Calculated properties

ordered In<sub>0.5</sub>Ga<sub>0.5</sub>As<sub>0.5</sub>Sb<sub>0.5</sub> (space group R3m, rhombohedral)
functional: r2SCAN
volume: 29 Å³ per atom

YCuSe<sub>2</sub> (space group P2/m, monoclinic)
functional: r2SCAN+D3(BJ)
hole mass (harmonic mean over directions): 0.372 m_e

Ta<sub>2</sub>Nb<sub>3</sub>V (space group R-3m, rhombohedral)
functional: HSE06
lowest optical phonon at the zone centre (negative if imaginary): 133.7 cm⁻¹

SnSi2 (space group I-4m2), -2% biaxial strain in the (001) plane
functional: r2SCAN
lattice constant a: 4.025 Å
lattice constant c: 17.79 Å
density: 4.030 g/cm³
mean distance to the nearest neighbour: 2.472 Å
shortest distance from Si to its first shell of neighbours: 2.395 Å
longest distance from Si to its first shell of neighbours: 2.561 Å

SnC (space group P3m1)
functional: TASK
theoretical band gap: 1.3 eV

Cs2LiWF6 (space group Fm-3m)
functional: r2SCAN
theoretical band gap: 0.0 eV

BaIr<sub>2</sub>Pd (space group R3m, rhombohedral)
functional: HSE06
density of states within about 0.2 eV of the Fermi level: 0.765 states/eV per atom
mean Fermi velocity: 3.184 10⁵ m/s

YRhH<sub>6</sub> (space group R-3m, rhombohedral)
functional: r2SCAN
bulk modulus: 82 GPa